Q: What does HSE06 give for orthorhombic VMo [Imma]?
A: The E_f is -0.15 eV/atom.

Task: estimate the vdW-DF2 result for trigonal InAl3N2As2 [P3m1].
Answer: E_f -0.40 eV/atom